{"compound": "AuSbTeO6", "space_group": "C2", "system": "(001) facet, on: cation", "method": "r2SCAN meta-GGA", "H2O adsorption energy at a metal or metalloid cation site [eV]": -1.29, "NH3 adsorption energy at a metal or metalloid cation site [eV]": -2.12, "adsorption energy difference (H2O minus NH3) at a metal or metalloid cation site [eV]": 0.83}